* reduced-density amorphous InGaZnO$_{4}$ (ρ = 5.53 g cm⁻³), Ga atom (bonded to 5 O; to 4 O without the defect; 2.60 Å from the defect) at interstitial H (charge -1; as a hydroxyl; nearest metals Ga at 2.6 Å, Ga at 2.7 Å, Zn at 2.8 Å, In at 2.9 Å and In at 3.0 Å): LAK on r2SCAN geometries (remark: such values missed their lab check; a learned potential made the glass; metals trap two of the electrons, and in HSE06 such forms are almost never as stable as charge +1; includes a lasting rearrangement of the glass) gallium-71 quadrupolar coupling C_Q -17.4 MHz
* amorphous In-Ga-Zn-O (In:Ga:Zn = 1:3:2), Ga atom (bonded to 5 O at 1.85 to 2.24 Å), quenched, defect-free, sample ID 2: r2SCAN meta-GGA (remark: such values missed their lab check; a learned potential made the glass) gallium-71 quadrupolar coupling C_Q -16.6 MHz, EFG asymmetry parameter η 0.78
* Ga-Zn-O in the amorphous phase (Ga:Zn at. ratio 1:1), Ga atom (bonded to 5 O at 1.89 to 2.01 Å), quenched, defect-free, sample ID 2: r2SCAN meta-GGA (remark: such values missed their lab check; a learned potential made the glass) gallium-71 quadrupolar coupling C_Q 22.8 MHz, EFG asymmetry parameter η 0.22
* amorphous In-Ga-Zn-O (In:Ga:Zn = 1:4:1), Ga atom (bonded to 5 O; 3.67 Å from the defect) at interstitial H (charge -1; as a hydroxyl; nearest metals Ga at 2.4 Å, Ga at 2.5 Å, Ga at 2.9 Å, In at 3.1 Å and Ga at 3.3 Å): r2SCAN meta-GGA (remark: such values missed their lab check; a learned potential made the glass; metals trap two of the electrons, and in HSE06 such forms are almost never as stable as charge +1) gallium-71 quadrupolar coupling C_Q 14.6 MHz, EFG asymmetry parameter η 0.27
* amorphous In-Ga-Zn-O (In:Ga:Zn = 3:1:1), Ga atom (with a share of the trapped electrons; neighbours O at 1.85, 1.86 and 1.90 Å; nearest metal Ga at 2.34 Å; 5.69 Å from the defect) at interstitial H (charge -1; as a hydroxyl; nearest metals Ga at 2.5 Å, In at 2.7 Å, In at 3.0 Å, In at 3.0 Å and In at 3.3 Å): HSE06 on r2SCAN geometries (remark: such values missed their lab check; a learned potential made the glass; it may ionize in a larger cell; metals trap two of the electrons, and in HSE06 such forms are almost never as stable as charge +1; includes a lasting rearrangement of the glass; the sign means little, as η is near 1) gallium-71 quadrupolar coupling C_Q -11.5 MHz, EFG asymmetry parameter η 0.93
* glassy Ga$_{2}$O$_{3}$, Ga atom (bonded to 5 O; to 6 O without the defect; 2.14 Å from the defect) at an O vacancy (charge +2; the missing O was bonded to 3 Ga; nearest metals Ga at 2.1 Å, Ga at 2.1 Å, Ga at 2.3 Å, Ga at 2.7 Å and Ga at 3.1 Å): HSE06 on r2SCAN geometries (remark: such values missed their lab check; a learned potential made the glass) gallium-71 quadrupolar coupling C_Q -17.4 MHz
* amorphous In-Ga oxide (In:Ga = 1:2), Ga atom (bonded to 5 O; 3.52 Å from the defect) at interstitial H (charge +1; as a hydroxyl; nearest metals Ga at 2.5 Å, Ga at 2.5 Å, Ga at 2.7 Å, Ga at 3.3 Å and Ga at 3.5 Å): HSE06 on r2SCAN geometries (remark: such values missed their lab check; a learned potential made the glass; the sign means little, as η is near 1) gallium-71 quadrupolar coupling C_Q 23.2 MHz
* amorphous In-Ga-Zn-O (In:Ga:Zn = 4:1:1), Ga atom (with a share of the trapped electrons; neighbours O at 1.81, 1.87 and 1.93 Å; nearest metal In at 2.90 Å; 1.49 Å from the defect) at an O vacancy (charge 0; the missing O was bonded to 3 In and 1 Ga; nearest metals Ga at 1.5 Å, In at 1.8 Å, In at 2.3 Å, In at 2.8 Å and In at 3.8 Å): LAK on r2SCAN geometries (remark: such values missed their lab check; a learned potential made the glass) gallium-71 quadrupolar coupling C_Q -19.9 MHz, EFG asymmetry parameter η 0.74
* In-Ga-O in the amorphous phase (In:Ga at. ratio 1:5), Ga atom (bonded to 5 O; 3.52 Å from the defect) at interstitial H (charge +1; as a hydroxyl; nearest metals Ga at 2.4 Å, Ga at 2.5 Å, In at 2.7 Å, Ga at 2.8 Å and Ga at 3.0 Å): LAK on r2SCAN geometries (remark: such values missed their lab check; a learned potential made the glass) gallium-71 quadrupolar coupling C_Q 19.7 MHz
* In-Ga-O in the amorphous phase (In:Ga at. ratio 1:1), Ga atom (bonded to 4 O; 2.75 Å from the defect) at an O vacancy holding one H (charge +1; as H on metal; the missing O was bonded to 1 In and 3 Ga; nearest metals Ga at 1.8 Å, In at 2.0 Å, Ga at 2.5 Å, Ga at 2.7 Å and Ga at 3.0 Å): HSE06 on r2SCAN geometries (remark: such values missed their lab check; a learned potential made the glass) gallium-71 quadrupolar coupling C_Q -18.1 MHz
* amorphous In-Ga-Zn-O (In:Ga:Zn = 2:1:1), Ga atom (bonded to 4 O; 3.64 Å from the defect) at interstitial H (charge +1; as a hydroxyl; nearest metals In at 2.7 Å, In at 2.7 Å, In at 2.8 Å, In at 3.2 Å and Ga at 3.4 Å): r2SCAN meta-GGA (remark: such values missed their lab check; a learned potential made the glass) gallium-71 quadrupolar coupling C_Q -9.6 MHz, EFG asymmetry parameter η 0.60
* amorphous In-Ga-Zn-O (In:Ga:Zn = 5:1:3), Ga atom (bonded to 4 O; 3.52 Å from the defect) at an O vacancy (charge 0; the missing O was bonded to 2 In, 1 Ga and 1 Zn; nearest metals Ga at 1.8 Å, In at 2.1 Å, In at 2.1 Å, Zn at 2.5 Å and Ga at 3.5 Å): HSE06 on r2SCAN geometries (remark: such values missed their lab check; a learned potential made the glass) gallium-71 quadrupolar coupling C_Q 8.5 MHz
* In-Ga-O in the amorphous phase (In:Ga at. ratio 3:1), Ga atom (bonded to 4 O; 3.84 Å from the defect) at interstitial H (charge -1; as a hydroxyl; nearest metals In at 2.5 Å, In at 2.7 Å, In at 2.7 Å, In at 2.7 Å and In at 2.8 Å): LAK on r2SCAN geometries (remark: such values missed their lab check; a learned potential made the glass; it may ionize in a larger cell; metals trap two of the electrons, and in HSE06 such forms are almost never as stable as charge +1) gallium-71 quadrupolar coupling C_Q 18.6 MHz
* amorphous In-Ga-Zn-O (In:Ga:Zn = 1:2:1), Ga atom (with a share of the trapped electrons; neighbours O at 1.90, 1.99, 2.00 and 2.20 Å; nearest metal Zn at 2.45 Å; 2.6 Å from the defect) at interstitial H (charge -1; as a hydroxyl; nearest metals Ga at 2.5 Å, Ga at 2.6 Å, Ga at 2.6 Å, Ga at 2.6 Å and In at 2.6 Å): r2SCAN meta-GGA (remark: such values missed their lab check; a learned potential made the glass; metals trap two of the electrons, and in HSE06 such forms are almost never as stable as charge +1) gallium-71 quadrupolar coupling C_Q -22.0 MHz, EFG asymmetry parameter η 0.30
* amorphous In-Ga-Zn-O (In:Ga:Zn = 2:2:1), Ga atom (bonded to 4 O; 3.24 Å from the defect) at interstitial H (charge -1; as H on metal; nearest metals In at 1.9 Å, In at 2.0 Å, In at 2.2 Å, Zn at 2.9 Å and Ga at 3.2 Å): LAK on r2SCAN geometries (remark: such values missed their lab check; a learned potential made the glass; usually not the lowest form at this charge) gallium-71 quadrupolar coupling C_Q 16.1 MHz
* amorphous Ga-Zn oxide (Ga:Zn = 2:1), Ga atom (bonded to 4 O; 2.81 Å from the defect) at an O vacancy holding two H (charge +2; as one H on metal and a hydroxyl; the missing O was bonded to 3 Ga; nearest metals Ga at 1.6 Å, Ga at 2.0 Å, Ga at 2.3 Å, Zn at 3.1 Å and Ga at 3.2 Å): r2SCAN meta-GGA (remark: such values missed their lab check; a learned potential made the glass) gallium-71 quadrupolar coupling C_Q -20.0 MHz, EFG asymmetry parameter η 0.66